r2SCAN with a full core hole gives an O atom (neighbours Ga at 1.87 Å (which has 4 O), Zn at 1.96 Å (4 O), Zn at 2.14 Å (4 O), Ga at 2.24 Å (5 O)) in amorphous InGaZnO4 (defect-free, quenched sample 6, 1 eV broadening, energy scale calibrated to ZnO's measured peak) (remark: such values missed their lab check; a learned potential made the glass) a rising-edge energy at 0.25 Mb in the O K-edge absorption spectrum of 532.43 eV, a centroid energy of the O K-edge absorption spectrum between 528 and 548 eV of 538.27 eV, an E_peak (O K-edge XAS, peak 1 of 3) of 534.5 eV, an O K-edge absorption peak energy (2nd of 3 peaks) of 538.4 eV and an O K-edge photoabsorption peak location (no. 3 of 3) of 544.2 eV.